Computed values

BiAsTeSe2 [#160] by HSE06 -> calculated energy band gap 0.46 eV
Y2W2O7 [#160] by HSE06 -> calculated energy band gap 0.15 eV
Zr15N16 [#2] by r2SCAN+rVV10 -> calculated energy band gap 0.00 eV
CaGa2S4 [Cccm] by DD-r2SCANH with spin-orbit coupling -> calculated energy band gap 4.36 eV; vs experiment: CaGa2S4 (orthorhombic, Fddd): band gap 4.2 eV
Cu2ZnSnSeS3 [#1] by HSE06 -> calculated energy band gap 1.16 eV
Ge32Se31S [#221] by HSE06 -> calculated energy band gap 0.15 eV
HfZr2N4 [#62] by r²SCAN -> calculated energy band gap 0.13 eV
KCu2NbSe4 [#40] by DD-r2SCANH with spin-orbit coupling -> calculated energy band gap 2.68 eV
SrSiTeO6 [#149] by r2SCAN+rVV10 -> calculated energy band gap 4.34 eV
Ag2ZnSnTe2S2 [#42] by r2SCAN+rVV10 -> calculated energy band gap 0.00 eV
Yb2V2O7 [#227] by HSE06 -> calculated energy band gap 1.96 eV
Tb(SO3)Cl [#62] by r2SCAN+rVV10 (remark: 4f levels left out) -> calculated energy band gap 5.24 eV